formula  case  theory  remark  result
amorphous SiO2 with 4.1 F per nm²  etch step (*O)2SiF2 + HF(g) + NH3(g) → (*O)SiF3 + *OH + NH3(g) (HF breaking the Si-O back bond, with NH3 as the proton's relay), at the Si that starts bonded to F at 1.56, F at 1.58, O at 1.60 and O at 1.61 Å, whose 1.61 Å bond breaks, 1.45 nm² cell  r2SCAN+rVV10  a lower adsorbed state, with the proton already passed, may exist; one patch of a glass that a learned potential made; one site of one small amorphous model; the saddle covers only a later part of the step; the surface is metastable, as it has a lower form  ΔE_ZPE, adsorbed reactant to TS -0.03 eV
clean (111) surface of Ir  reaction HfCl4 → HfCl3* + Cl* (dissociative adsorption), 1.02 nm² supercell  r2SCAN+rVV10  the saddle may be that of another motion  change in activation energy on including ZPE, with the adsorbed state as the initial state -0.02 eV; ΔZPE of the transition state relative to the separated reactants 0.01 eV
H-covered Si(110)  reaction H* + H* → H2(g) (recombinative desorption) at two top atoms that surface each other across a trough (Si-H and Ge-H), 1.25 nm² cell  r2SCAN+rVV10  -  zero-point energy difference between transition state and initial state -0.09 eV; ZPE(separated products) − ZPE(initial state) -0.15 eV
β-Si3N4(0001) with 6.0 surface NH2 and 6.0 surface NH species per square nanometre  reaction N-Hf(NMe2)3* + NH3 → N-Hf(NH2)(NMe2)2* + HNMe2 (co-reactant's ligand exchange; following N-H* + Hf(NMe2)4 → N-Hf(NMe2)3* + HNMe2; the grafted Hf is bonded to one NH and one NH2 of the surface), 1.50 nm² supercell  r2SCAN+rVV10  -  change in activation energy on including ZPE, with the adsorbed state as the initial state -0.15 eV; ΔZPE of the transition state relative to the separated reactants -0.03 eV; change in the pre-reaction adsorption energy on including ZPE 0.12 eV; zero-point vibrational energy (ZPVE) correction to the reaction energy between separated reactants and separated products 0.08 eV
otherwise Cl-covered Si(001)-2×1  reaction SiCl2(g) → SiCl2* (addition to dangling bonds; the Si atom bridges the two sites) at the two atoms of one dimer (bare Si and bare Si), 2.36 nm² cell  r2SCAN+rVV10  the saddle may be that of another motion  change in activation energy on including ZPE, with the adsorbed state as the initial state -0.02 eV; ΔZPE of the transition state relative to the separated reactants 0.05 eV
clean Ge(001)-2×1  reaction SiHCl3(g) → SiHCl2* + Cl* (dissociative adsorption; the two halves go to the two atoms of one dimer) at whichever two nearby dimer atoms give the lowest path (bare Ge and bare Ge), 2.56 nm² cell  r2SCAN+rVV10  -  change in activation energy on including ZPE, with the adsorbed state as the initial state -0.02 eV; ΔZPE of the transition state relative to the separated reactants -0.01 eV; change in the pre-reaction adsorption energy on including ZPE 0.01 eV; zero-point energy correction to the reaction energy from the separated reactants to the product 0.01 eV
4H-SiC(0001) with a monolayer of H (one on each outermost Si atom)  etch step (*C)3SiH + HCl(g) → (*C)2SiHCl + *CH (HCl breaking the Si-C back bond), cell area 0.98 nm²  r2SCAN+rVV10  on the hexagonally stacked one of this polytype's two terraces  ΔE_ZPE, adsorbed reactant to TS -0.02 eV; ZPE(TS) − ZPE(separated reactants) -0.01 eV; ZPE(adsorbed reactant state) − ZPE(separated reactants) 0 eV; ZPE correction to the reaction energy (separated reactants → product) 0.16 eV
clean AlN(000-1)-2×2 with Al adatoms  reaction Ga(C2H5)3(g) → Ga(C2H5)2* + C2H5* (dissociative adsorption; Ga(C2H5)2 goes to the N rest atom and C2H5 to the Al adatom) at an adatom and the nearest rest atom (bare Al and bare N), 1.00 nm² cell  r2SCAN+rVV10  -  change in activation energy on including ZPE, with the adsorbed state as the initial state -0.02 eV; ΔZPE of the transition state relative to the separated reactants -0.05 eV; change in the pre-reaction adsorption energy on including ZPE -0.03 eV; zero-point energy correction to the reaction energy from the separated reactants to the product -0.02 eV